Computed values

| Crystal | Case | Theory | Remark | ¹⁷O quadrupolar coupling constant C_Q [MHz] | Quadrupole asymmetry parameter η |
|---|---|---|---|---|---|
| amorphous InGaZnO$_4$ (a-InGaZnO$_4$) | O atom (neighbours Ga at 1.81 Å (which has 4 O), Ga at 1.86 Å (4 O), In at 2.23 Å (6 O); 2.62 Å from the defect) at an O vacancy (charge +2; the missing O was bonded to 1 In, 1 Ga and 2 Zn; nearest metals Zn at 1.9 Å, Ga at 2.1 Å, Zn at 2.5 Å, In at 3.0 Å and Ga at 3.1 Å) | LAK on r²SCAN geometries | such values missed their lab check; a learned potential made the glass | 4.85 | 0.58 |